Calculated properties

## ScTiTa2O8 [P2, #3]
r²SCAN results
mean distance from the Ti site to its 6 nearest neighbours: 2.054 Å

## Ti4S2Te3Se3 [Pm]
r2SCAN+rVV10 results
mean distance from the Ti site to its 6 nearest neighbours: 2.620 Å